Calculated properties

β-gallium oxide [C2/m], vacancy–Ca complex (v(O)–Ca(Ga)), charge +3, spin 1, on the Ga site with 4 O at a mean 1.84 Å and the O site with 3 Ga at a mean 1.91 Å, about C1 symmetry; DD-PBE0 on HSE06 geometries; total spin population on the Ca atoms -0.01 electrons; total spin population on the Ga atoms -0.04 electrons; total spin population on the O atoms 2.05 electrons